Simulation summary

| formula | symmetry | system | functional | result |
|---|---|---|---|---|
| orthorhombic TaPtAl₂ | Pmc2₁ | (010) face, film 17.0 angstroms in thickness | GGA-PBEsol | average distance from each atom to its closest neighbor 2.668 Å; film thickness (nucleus to nucleus) 15.40 Å; min. internuclear distance 2.569 Å |
| trigonal Hf₂TiN₃ | P-3m1 | (10-10) face, film 8.1 angstroms in thickness | GGA-PBEsol | average distance from each atom to its closest neighbor 2.077 Å; film thickness (nucleus to nucleus) 6.975 Å; min. internuclear distance 1.914 Å |
| Al₂Cu | - | (001)-oriented film, film thickness ~13 Å, {111}-oriented with respect to the parent cubic axes, Rh in place of the outermost Cu | GGA-PBEsol | average distance from each atom to its closest neighbor 2.549 Å; distance between the outermost atomic planes 11.22 Å; distance from a substituted site to the nearest host atom in the film 2.482 Å |
| hexagonal InTe (indium monotelluride) | P-6m2 | two-dimensional crystal, number of layers: 3 | PBE+D3(BJ) | average distance from each atom to its closest neighbor 2.824 Å; distance between the outermost atomic planes 22.96 Å; average interlayer spacing 8.688 Å |
| orthorhombic TiVSi₄ | F222 | (110) face, film 4.0 angstroms in thickness | GGA-PBEsol | average distance from each atom to its closest neighbor 2.487 Å; film thickness (nucleus to nucleus) 2.338 Å; min. internuclear distance 2.436 Å |
| monoclinic VMo₂GeSi₅ | Cm | (010) face, film 9.0 angstroms in thickness | GGA-PBEsol | average distance from each atom to its closest neighbor 2.538 Å; film thickness (nucleus to nucleus) 7.095 Å; min. internuclear distance 2.499 Å |
| orthorhombic TiNiGe₂ | Pmn2₁ | (100) face, film 3.9 angstroms in thickness | GGA-PBEsol | average distance from each atom to its closest neighbor 2.434 Å; film thickness (nucleus to nucleus) 2.805 Å; min. internuclear distance 2.398 Å |
| Ag2Se | Cmcm | (100) surface, 6.9 Å film | GGA-PBEsol | average distance from each atom to its closest neighbor 2.538 Å; film thickness (nucleus to nucleus) 5.181 Å; min. internuclear distance 2.500 Å |